Simulation summary

At the r2SCAN level, CsLi2RbTe2 [P4mm] shows a mh* (harmonic average over directions) of 0.804 m_0.

At the PBEsol level, BeZn3O4 [P-4m2] shows a mh* (harmonic average over directions) of 0.615 m_0, a G_Hill of 54.08 GPa, a polycrystalline Young's modulus (Hill) of 145.6 GPa, a C11 of 239.1 GPa and a C12 of 79.72 GPa.

At the r2SCAN level, CaLa2O6Zr [R3] (remark: doubtful) shows a mh* (harmonic average over directions) of 2.409 m_0.

According to PBEsol+D3(BJ), Zn2SiO4 (zinc silicate) [I-42m] has a mh* (harmonic average over directions) of 1.774 m_0.

According to r2SCAN, Na3Se4Ta [I-42m] (remark: doubtful) has a mh* (harmonic average over directions) of 3.615 m_0.

According to PBEsol, AuLu3O6 [P-1] (remark: doubtful) has a mh* (harmonic average over directions) of 1.649 m_0.

According to PBEsol, Cd2K2Po2S [C2/m] has a mh* (harmonic average over directions) of 0.602 m_0, a G_Hill of 6.61 GPa, a polycrystalline Young's modulus (Hill) of 17.59 GPa, a highest zone-center phonon frequency of the computed cell of 314.1 cm⁻¹, a νH of 0.331 and a longitudinal wave velocity of the polycrystalline aggregate of 2.225 km s⁻¹.

At the PBEsol level, FrK3Br4 [Cmmm] (remark: doubtful) shows a mh* (harmonic average over directions) of 1.315 m_0.

According to LDA, Cs2AgCl7 [I4/mmm] (remark: doubtful) has a mh* (harmonic average over directions) of 0.487 m_0.

According to PBEsol, PSbSnSr2 [P21/m] has a mh* (harmonic average over directions) of 1.268 m_0, a G_Hill of 12.74 GPa, a polycrystalline Young's modulus (Hill) of 33.96 GPa, a νH of 0.333 and a longitudinal wave velocity of the polycrystalline aggregate of 3.332 km s⁻¹.

At the rVV10 level, TiZrS3Se [Cm] (remark: doubtful: the gap is so narrow that the bands may be inverted) shows a mh* (harmonic average over directions) of 0.262 m_0.

At the PBEsol level, AuClCs4I2 [P2/m] (remark: doubtful) shows a mh* (harmonic average over directions) of 1.144 m_0.

At the r2SCAN level, Mg2Se7Zn5 [R3m] shows a mh* (harmonic average over directions) of 0.422 m_0.

According to r2SCAN, AuF6Rb [R-3] has a mh* (harmonic average over directions) of 4.589 m_0.

At the PBEsol level, CaMg2Sb2 [P-3m1] ((0001)-plane biaxial strain: +3%, cell clamped out of plane) shows a mh* (harmonic average over directions) of 0.191 m_0, a ΔE vs. the undeformed cell of 16.22 meV atom⁻¹ and a mean in-plane stress (negative in compression) of 2.934 GPa.

According to mBJ, half-Heusler GeIrNb [F-43m] (remark: doubtful) has a mh* (harmonic average over directions) of 0.685 m_0.